Calculated properties

According to DFT (r2SCAN), a Ga atom (bonded to 4 O at 1.82 to 1.89 Å) (the 2nd highest in coupling of 3 such) in low-density amorphous InGaZnO4 (5.24 g/cm³) (undefected host, quenched structure no. 7) (remark: such values missed their lab check; a learned potential made the glass) has a quadrupole interaction constant C_Q of the ⁷¹Ga nucleus of 19.3 MHz and a ηQ of 0.15.